Computed values

a Si vacancy near the interface of SiO2 on Si0.5Ge0.5(001) strained to Si, 2.2 Å into the Si0.5Ge0.5 from interface 1, at a site bonded to 2 Ge + 2 Si; HISS (remark: one site in one model; the same calculation in HSE06 missed its lab check); thermodynamic charge transition level ε(-1/-2) referenced to the Si0.5Ge0.5 valence band maximum: 0.95 eV
P on Ge's site with added H near the interface of pseudomorphic Si0.5Ge0.5 on Si(001), 3.5 Å into the Si0.5Ge0.5 from interface 1; HISS (remark: one site in one model; the passivant doesn't stay bonded at the defect; the same calculation in HSE06 missed its lab check); thermodynamic charge transition level ε(+2/0) referenced to the Si0.5Ge0.5 valence band maximum: 0.00 eV